formula	symmetry	case	method	remark	result
SrNi3O4	Pm-3n	on the lattice of CaNi3O4	OFR2	-	magnetic moment 0.0 μ_B/atom
CrP2Se6	R3, no. 146	-	r2SCAN+rVV10	-	average DOS within approximately ±0.2 eV of the Fermi level 0.476 states/eV per atom; near-E_F spin polarization 87.87 %; largest on-site spin moment 2.942 Bohr magnetons
Ni7PtAl4	Pm, no. 6	-	r2SCAN+rVV10	-	average DOS within approximately ±0.4 eV of the Fermi level 0.572 states/eV per atom
MgSb2	Cmce	-	DFT (PBEsol)	-	heat of formation -0.1 eV per atom
Rb2CaBr4	I4/mmm, no. 139	-	evGW@r2SCAN	-	computed smallest valence-to-conduction band gap at the same k-point 7.686 eV
MgZn5SeTe5	P3m1, no. 156	-	r2SCAN meta-GGA	-	a-axis length 4.308 Å; lattice parameter c 21.08 Å; ρ 5.237 g/cm3; mean nearest-neighbour (NN) spacing 2.609 Å
Nb2Sn2S7Se	P3m1	-	rVV10	-	K_0 41 GPa
RuCu5	P4/mmm	-	HSE06 hybrid DFT	-	mean atomic volume 12 Å3/atom
Zr2PtS6	P-3m1, no. 164	-	r2SCAN+rVV10	-	electron band mass 0.62 mₑ
MnFe	P4/mmm, no. 123	-	TM	doubtful	mean atomic volume 10 Å3/atom
SrBi2S4	R3m, no. 160	R3m-type order, 20% pairs of dissimilar atoms	rev-vdW-DF2	-	relative energy taking the R-3m atomic ordering with 40% unlike-species pairs as zero 170.4 meV atom⁻¹
FeCo5Li2	I4/mmm, no. 139	-	DFT (PBEsol)	-	magnetic moment 1.2 μ_B/atom